Computed values

We ran transition-state theory on r2SCAN+rVV10 on diethyl sulfide adsorbed on a-SiO₂ with an OH site density of 4.1 sites/nm² (1.45 nm² cell, gas at 10 Pa) (remark: not checked against measurements; one patch of a glass that a learned potential made; the slab has a lower form) and found that its log10 θ_mol,eq (fractional, non-reactive) at 250 °C is -3.4.